Compound, System, Functional, Remark, Result
a-In–Ga–Zn–O with cation ratio In:Ga:Zn = 4:2:3, "O atom (neighbours Zn at 1.91 Å (which has 4 O), Zn at 1.94 Å (4 O), In at 2.01 Å (5 O); 3.25 Å from the defect) at an O vacancy (charge +2; the missing O was bonded to 1 In, 1 Ga and 1 Zn; nearest metals Zn at 2.2 Å, In at 2.2 Å, Ga at 2.3 Å, Zn at 3.3 Å and In at 3.4 Å)", r2SCAN, such values missed their lab check; a learned potential made the glass, quadrupole coupling C_Q of ¹⁷O -4.02 MHz; field-gradient asymmetry η 0.81
amorphous In-Ga-Zn oxide (In:Ga:Zn = 1:1:4), "O atom (bonded to 4 Zn; 2.98 Å from the defect) at an O vacancy holding one H (charge -1; as H on metal; the missing O was bonded to 1 In, 1 Ga and 2 Zn; nearest metals Zn at 1.6 Å, In at 1.6 Å, Zn at 2.1 Å, Zn at 2.4 Å and Ga at 2.9 Å)", r2SCAN, "such values missed their lab check; a learned potential made the glass; it may ionize in a larger cell; metals trap two of the electrons, and in HSE06 such forms are almost never as stable as charge +1", quadrupole coupling C_Q of ¹⁷O -2.47 MHz; field-gradient asymmetry η 0.73
a-InGaZnO4 at a low density of 5.53 g/cm³, "O atom (bonded to 1 In, 1 Ga and 1 Zn at 1.83 to 2.07 Å), defect-free, quenched sample 6", r²SCAN with semicore states, such values missed their lab check; a learned potential made the glass, quadrupole coupling C_Q of ¹⁷O 5.16 MHz
In-Ga-O in the amorphous phase (In:Ga at. ratio 3:1), "O atom (bonded to 3 In; to 4 In without the defect; 3.12 Å from the defect) at interstitial H (charge -1; as H on metal; nearest metals In at 1.7 Å, Ga at 2.3 Å, In at 3.0 Å, Ga at 3.2 Å and Ga at 3.2 Å)", HSE06 on r²SCAN geometries, such values missed their lab check; a learned potential made the glass; the structure isn't a minimum in HSE06; usually not the lowest form at this charge; includes a lasting rearrangement of the glass, quadrupole coupling C_Q of ¹⁷O 3.23 MHz
a-In–Ga–Zn–O with cation ratio In:Ga:Zn = 2:1:3, "O atom (bonded to 2 In and 2 Zn at 1.95 to 2.35 Å), defect-free, quenched sample 2", LAK on r²SCAN geometries, such values missed their lab check; a learned potential made the glass, quadrupole coupling C_Q of ¹⁷O 2.40 MHz
amorphous In-Ga-Zn oxide (In:Ga:Zn = 2:1:2), "O atom (bonded to 1 In, 1 Ga and 2 Zn; 3.51 Å from the defect) at an O vacancy (charge +2; the missing O was bonded to 2 In and 1 Zn; nearest metals In at 2.1 Å, In at 2.4 Å, Zn at 2.7 Å, Ga at 3.1 Å and Zn at 3.4 Å)", LAK on r²SCAN geometries, such values missed their lab check; a learned potential made the glass, quadrupole coupling C_Q of ¹⁷O -1.33 MHz
a-In–Ga–Zn–O with cation ratio In:Ga:Zn = 1:1:2, "O atom (bonded to 1 In, 1 Ga and 1 Zn; 3.69 Å from the defect) at interstitial H (charge -1; as a hydroxyl; nearest metals Ga at 2.5 Å, Zn at 2.8 Å, In at 2.9 Å, Ga at 3.0 Å and Zn at 3.3 Å)", LAK on r²SCAN geometries, "such values missed their lab check; a learned potential made the glass; metals trap two of the electrons, and in HSE06 such forms are almost never as stable as charge +1; includes a lasting rearrangement of the glass; the sign means little, as η is near 1", quadrupole coupling C_Q of ¹⁷O -5.04 MHz
a-In–Ga–Zn–O with cation ratio In:Ga:Zn = 3:1:2, "O atom (bonded to 3 In and 1 Zn; 3.29 Å from the defect) at interstitial H (charge +1; as a hydroxyl; nearest metals Zn at 2.4 Å, In at 2.7 Å, In at 2.7 Å, In at 2.7 Å and Ga at 3.4 Å)", LAK on r²SCAN geometries, such values missed their lab check; a learned potential made the glass, quadrupole coupling C_Q of ¹⁷O 3.37 MHz
In-Ga-O in the amorphous phase (In:Ga at. ratio 1:5), "O atom (bonded to 3 Ga at 1.83 to 1.93 Å), defect-free, quenched sample 1", HSE06 on r²SCAN geometries, such values missed their lab check; a learned potential made the glass, quadrupole coupling C_Q of ¹⁷O 4.67 MHz
amorphous In-Ga oxide (In:Ga = 1:2), "O atom (bonded to 3 Ga at 1.84 to 1.95 Å), defect-free, quenched sample 1", HSE06 on r²SCAN geometries, such values missed their lab check; a learned potential made the glass, quadrupole coupling C_Q of ¹⁷O 6.77 MHz
amorphous Ga2O3 (a-Ga2O3), "O atom (bonded to 3 Ga at 1.87 to 1.97 Å) (the 3rd highest in coupling of 3 such), defect-free, quenched sample 2", r²SCAN with semicore states, such values missed their lab check; a learned potential made the glass, quadrupole coupling C_Q of ¹⁷O 3.32 MHz
amorphous In-Zn oxide (In:Zn = 1:3), "O atom (bonded to 1 In and 3 Zn; 2.66 Å from the defect) at an O vacancy holding one H (charge +1; as H on metal; the missing O was bonded to 1 In and 3 Zn; nearest metals Zn at 1.7 Å, In at 2.1 Å, Zn at 2.2 Å, Zn at 2.5 Å and Zn at 3.1 Å)", LAK on r²SCAN geometries, such values missed their lab check; a learned potential made the glass, quadrupole coupling C_Q of ¹⁷O 2.82 MHz
a-In–Ga–Zn–O with cation ratio In:Ga:Zn = 1:3:6, "O atom (bonded to 1 In, 1 Ga and 2 Zn; 2.99 Å from the defect) at an O vacancy holding one H (charge +1; as H on metal; the missing O was bonded to 1 In, 1 Ga and 2 Zn; nearest metals Ga at 1.9 Å, Zn at 2.0 Å, Zn at 2.4 Å, In at 2.8 Å and Zn at 3.6 Å)", LAK on r²SCAN geometries, such values missed their lab check; a learned potential made the glass, quadrupole coupling C_Q of ¹⁷O -2.03 MHz
amorphous In-Ga-Zn oxide (In:Ga:Zn = 4:1:1), "O atom (bonded to 4 In; 3.84 Å from the defect) at interstitial H (charge +1; as a hydroxyl; nearest metals Zn at 2.3 Å, In at 2.6 Å, Ga at 2.7 Å, In at 2.7 Å and In at 2.9 Å)", HSE06 on r²SCAN geometries, such values missed their lab check; a learned potential made the glass; includes a lasting rearrangement of the glass, quadrupole coupling C_Q of ¹⁷O -1.31 MHz
a-In–Ga–Zn–O with cation ratio In:Ga:Zn = 1:3:2, "O atom (bonded to 1 In and 2 Ga; 3.37 Å from the defect) at an O vacancy holding one H (charge -1; as H on metal; the missing O was bonded to 2 In and 1 Ga; nearest metals Ga at 1.8 Å, In at 1.8 Å, In at 2.0 Å, Ga at 3.2 Å and Ga at 3.2 Å)", r2SCAN, "such values missed their lab check; a learned potential made the glass; it may ionize in a larger cell; metals trap two of the electrons, and in HSE06 such forms are almost never as stable as charge +1", quadrupole coupling C_Q of ¹⁷O 4.41 MHz; field-gradient asymmetry η 0.60
In-Zn-O in the amorphous phase (In:Zn at. ratio 1:1), "O atom (bonded to 3 In and 1 Zn; 3.78 Å from the defect) at interstitial H (charge -1; as H on metal; nearest metals In at 1.8 Å, In at 2.0 Å, In at 2.9 Å, In at 2.9 Å and In at 3.0 Å)", LAK on r²SCAN geometries, such values missed their lab check; a learned potential made the glass; usually not the lowest form at this charge, quadrupole coupling C_Q of ¹⁷O 2.12 MHz
amorphous Ga-Zn oxide (Ga:Zn = 5:1), "O atom (bonded to 3 Ga at 1.85 to 1.89 Å), defect-free, quenched sample 1", LAK on r²SCAN geometries, such values missed their lab check; a learned potential made the glass, quadrupole coupling C_Q of ¹⁷O 5.09 MHz
a-In–Ga–Zn–O with cation ratio In:Ga:Zn = 2:1:1, "O atom (bonded to 4 In; 3.59 Å from the defect) at an O vacancy holding one H (charge +1; as H on metal; the missing O was bonded to 3 In and 1 Zn; nearest metals Zn at 1.9 Å, In at 2.2 Å, In at 2.4 Å, In at 2.6 Å and In at 3.5 Å)", HSE06 on r²SCAN geometries, such values missed their lab check; a learned potential made the glass, quadrupole coupling C_Q of ¹⁷O 2.99 MHz
a-In–Ga–Zn–O with cation ratio In:Ga:Zn = 5:1:6, "O atom (bonded to 4 In; 2.82 Å from the defect) at interstitial H (charge -1; as a hydroxyl; nearest metals In at 2.6 Å, Zn at 2.6 Å, In at 2.7 Å, Zn at 2.7 Å and In at 2.8 Å)", LAK on r²SCAN geometries, "such values missed their lab check; a learned potential made the glass; the structure isn't a minimum in HSE06; it may ionize in a larger cell; metals trap two of the electrons, and in HSE06 such forms are almost never as stable as charge +1", quadrupole coupling C_Q of ¹⁷O 2.02 MHz
a-In–Ga–Zn–O with cation ratio In:Ga:Zn = 3:1:1, "O atom (bonded to 2 In and 1 Ga; 2.86 Å from the defect) at an O vacancy holding one H (charge +1; as H on metal; the missing O was bonded to 3 In and 1 Ga; nearest metals Ga at 1.7 Å, In at 2.3 Å, In at 2.6 Å, In at 2.7 Å and In at 3.3 Å)", r2SCAN, such values missed their lab check; a learned potential made the glass, quadrupole coupling C_Q of ¹⁷O 6.70 MHz; field-gradient asymmetry η 0.52
a-In–Ga–Zn–O with cation ratio In:Ga:Zn = 1:2:1, "O atom (bonded to 1 In, 1 Ga and 2 Zn; 3.21 Å from the defect) at interstitial H (charge -1; as a hydroxyl; nearest metals Ga at 2.4 Å, In at 2.5 Å, Ga at 2.8 Å, Ga at 2.9 Å and In at 3.0 Å)", HSE06 on r²SCAN geometries, "such values missed their lab check; a learned potential made the glass; it may ionize in a larger cell; metals trap two of the electrons, and in HSE06 such forms are almost never as stable as charge +1; includes a lasting rearrangement of the glass", quadrupole coupling C_Q of ¹⁷O 2.39 MHz
Ga-Zn-O in the amorphous phase (Ga:Zn at. ratio 1:5), "O atom (bonded to 4 Zn at 1.89 to 2.06 Å), defect-free, quenched sample 1", r2SCAN, such values missed their lab check; a learned potential made the glass, quadrupole coupling C_Q of ¹⁷O 4.72 MHz; field-gradient asymmetry η 0.16
Ga-Zn-O in the amorphous phase (Ga:Zn at. ratio 2:1), "O atom (bonded to 2 Ga and 1 Zn; 4.00 Å from the defect) at interstitial H (charge -1; as a hydroxyl; nearest metals Zn at 2.4 Å, Zn at 2.5 Å, Zn at 2.6 Å, Zn at 2.8 Å and Ga at 2.8 Å)", r2SCAN, "such values missed their lab check; a learned potential made the glass; metals trap two of the electrons, and in HSE06 such forms are almost never as stable as charge +1; includes a lasting rearrangement of the glass", quadrupole coupling C_Q of ¹⁷O 5.33 MHz; field-gradient asymmetry η 0.59
amorphous In-Ga oxide (In:Ga = 2:1), "O atom (bonded to 2 In and 1 Ga; 3.21 Å from the defect) at an O vacancy (charge 0; the missing O was bonded to 2 In and 1 Ga; nearest metals In at 1.5 Å, In at 1.8 Å, Ga at 1.9 Å, Ga at 3.5 Å and In at 3.6 Å)", HSE06 on r²SCAN geometries, such values missed their lab check; a learned potential made the glass, quadrupole coupling C_Q of ¹⁷O 5.30 MHz
In-Ga-O in the amorphous phase (In:Ga at. ratio 1:1), "O atom (bonded to 3 Ga; 1.45 Å from the defect) at an O vacancy (charge +2; the missing O was bonded to 1 In and 2 Ga; nearest metals Ga at 1.7 Å, Ga at 1.8 Å, In at 2.1 Å, Ga at 3.0 Å and Ga at 3.2 Å)", HSE06 on r²SCAN geometries, such values missed their lab check; a learned potential made the glass, quadrupole coupling C_Q of ¹⁷O 4.83 MHz
a-In–Ga–Zn–O with cation ratio In:Ga:Zn = 3:2:1, "O atom (bonded to 1 In and 2 Ga at 1.88 to 2.17 Å), defect-free, quenched sample 1", HSE06 on r²SCAN geometries, such values missed their lab check; a learned potential made the glass, quadrupole coupling C_Q of ¹⁷O 3.94 MHz
Ga-Zn-O in the amorphous phase (Ga:Zn at. ratio 1:1), "O atom (bonded to 3 Ga; 3.54 Å from the defect) at interstitial H (charge -1; as a hydroxyl; nearest metals Ga at 2.4 Å, Zn at 2.4 Å, Ga at 2.7 Å, Ga at 2.8 Å and Ga at 2.8 Å)", r2SCAN, "such values missed their lab check; a learned potential made the glass; metals trap two of the electrons, and in HSE06 such forms are almost never as stable as charge +1; includes a lasting rearrangement of the glass", quadrupole coupling C_Q of ¹⁷O 4.18 MHz; field-gradient asymmetry η 0.41
amorphous In-Ga-Zn oxide (In:Ga:Zn = 2:2:1), "O atom (bonded to 1 In and 2 Ga at 1.86 to 2.17 Å), defect-free, quenched sample 8", LAK on r²SCAN geometries, such values missed their lab check; a learned potential made the glass, quadrupole coupling C_Q of ¹⁷O 5.21 MHz
In-Zn-O in the amorphous phase (In:Zn at. ratio 1:2), "O atom (bonded to 1 In and 3 Zn at 1.93 to 2.27 Å), defect-free, quenched sample 2", r2SCAN, such values missed their lab check; a learned potential made the glass, quadrupole coupling C_Q of ¹⁷O 2.21 MHz; field-gradient asymmetry η 0.78
amorphous In2O3 (a-In2O3), "O atom (bonded to 4 In; 3.39 Å from the defect) at interstitial H (charge -1; as H on metal; nearest metals In at 1.8 Å, In at 2.0 Å, In at 2.2 Å, In at 3.0 Å and In at 3.4 Å)", LAK on r²SCAN geometries, "such values missed their lab check; a learned potential made the glass; usually not the lowest form at this charge; includes a lasting rearrangement of the glass; the sign means little, as η is near 1", quadrupole coupling C_Q of ¹⁷O 2.01 MHz
In-Zn-O in the amorphous phase (In:Zn at. ratio 5:1), "O atom (bonded to 4 In; 3.11 Å from the defect) at an O vacancy (charge 0; the missing O was bonded to 3 In and 1 Zn; nearest metals In at 1.8 Å, Zn at 2.4 Å, In at 2.6 Å, In at 2.7 Å and In at 3.0 Å)", LAK on r²SCAN geometries, such values missed their lab check; a learned potential made the glass; it may ionize in a larger cell, quadrupole coupling C_Q of ¹⁷O 1.21 MHz
a-In–Ga–Zn–O with cation ratio In:Ga:Zn = 1:4:1, "O atom (bonded to 2 Ga and 1 Zn at 1.82 to 1.96 Å), defect-free, quenched sample 1", LAK on r²SCAN geometries, such values missed their lab check; a learned potential made the glass, quadrupole coupling C_Q of ¹⁷O 4.97 MHz